First-principles data

rhombohedral Sn2GeSi7 (space group R3m, no. 160), -1.5% (0001) biaxial strain | DFT-r2SCAN | electronic density of states near the Fermi level (within about 0.2 eV): 0.083 states/eV per atom | strain energy Es: 5.900 meV atom⁻¹ | average in-plane normal stress (+ tensile, − compressive): -2.770 GPa
rhombohedral Ta4CrC5 (tantalum chromium carbide) (space group R-3m, no. 166) | WC (remark: doubtful: it includes the strain energy of another functional's geometry) | formation enthalpy: -0.55 eV per atom
triclinic Li2CoTiO4 (lithium cobalt titanium oxide) (space group P-1, no. 2) | DFT-PBE | max. atomic spin moment ms: 2.415 μB | total-energy difference E − E(ordered C2/m): 7.531 meV atom⁻¹
rhombohedral NbZrCN (space group R3m, no. 160) | revTPSS | electronic density of states near the Fermi level (within about 0.2 eV): 0.322 states/eV per atom | mean Fermi velocity ⟨vF⟩: 6.857 10⁵ m/s
Co2NiCu (space group Pmm2), -3.6% biaxial strain in the (001) plane | PW91 | electronic density of states near the Fermi level (within about 0.2 eV): 1.002 states/eV per atom | mean Fermi velocity ⟨vF⟩: 2.586 10⁵ m/s | spin polarization P close to the Fermi level: -67.51 % | max. atomic spin moment ms: 1.583 μB
HfZr2S6 (hafnium zirconium sulfide), 2D sheet, uniaxial strain of +3% in the sheet plane, transverse to the shortest primitive vector, no Poisson relaxation | SevenNet-0 (machine-learned potential) | strain energy Es: 6.777 meV atom⁻¹ | σ2D (uniaxial, tensile positive): 1.814 N/m
B2 ruthenium monosilicide, pressure: 4.5 GPa | DFT-PBE | theoretical density: 8.619 g/cm³ | mean nearest-neighbor separation: 2.528 angstrom | closest interatomic contact involving ruthenium: 2.528 angstrom [observed: RuSi (β, B2, Pm-3m) at ambient pressure: density 8.5 g/cm³]
orthorhombic Ni3Cs2P2I2 (space group Fmm2, no. 42), pressure: 0.5 GPa | DFT (LDA) (remark: doubtful) | average electron effective mass: 0.73 mₑ
monoclinic Ge5Si3C4 (space group Pm, no. 6) | DFT-PBE | electronic density of states near the Fermi level (within about 0.4 eV): 0.068 states/eV per atom
LiMgPt4 (space group P-6), +2.4% biaxial strain in the (0001) plane | PW91 | atomic volume: 15.7 Å3/atom
rhombohedral HgBa2B2O6 (space group R-3m, no. 166) | SevenNet-l3i5+D3(BJ) (machine-learned potential) | elastic tensor component C11: 157.6 GPa | elastic tensor component C12: 115.9 GPa | elastic tensor component C13: 54.52 GPa | elastic tensor component C33: 87.72 GPa | elastic tensor component C44: -4.70 GPa
LiBiTa2N4 (space group I-4m2) | DFT-PBEsol | atomic volume: 11.6 Å3/atom